Simulation summary

r²SCAN+U shifted to the HSE06 gap gives CsTlUBr6 [P-31c] an ordinary index no at 589 nm (E ⊥ c) of 1.78 and a nc(589 nm) of 1.73. r²SCAN shifted to the HSE06 gap predicts that Dy2HfS5 [Pnma] has an index of refraction along a at a wavelength of 589 nm of 2.97, a nb(589 nm) of 3.03 and a nc(589 nm) of 2.97. r²SCAN shifted to the HSE06 gap gives h-InO₃Tb an ordinary index no at 589 nm (E ⊥ c) of 1.99 and a nc(589 nm) of 2.01. r²SCAN+rVV10 shifted to the HSE06 gap gives F₁₆Sn₆Ti [C2/c] a nb(589 nm) of 1.83, a refractive index for 589 nm light polarised at an angle of 4° to the a-axis of 1.84 and a n(589 nm) nearly ⊥ ab of 1.88. r²SCAN shifted to the HSE06 gap predicts that ordered Cd₀.₂Zn₀.₈S [P3m1] has an ordinary index no at 589 nm (E ⊥ c) of 2.38 and a nc(589 nm) of 2.43. r²SCAN shifted to the HSE06 gap predicts that Cs3RbCd2Sn2 [Pm] has a refractive index for 589 nm light polarised at an angle of 32° to the a-axis of 2.83, a nb(589 nm) of 3.81 and a RI at 589 nm (49° from the c axis) of 4.34. r²SCAN+rVV10 shifted to the HSE06 gap predicts that AmCl₃Fr [I4/mcm] has an ordinary index no at 589 nm (E ⊥ c) of 1.97 and a nc(589 nm) of 2.00. r²SCAN+rVV10 shifted to the HSE06 gap gives CsSmHgTe3 [Cmcm] an index of refraction along a at a wavelength of 589 nm of 3.24, a nb(589 nm) of 2.93 and a nc(589 nm) of 3.32.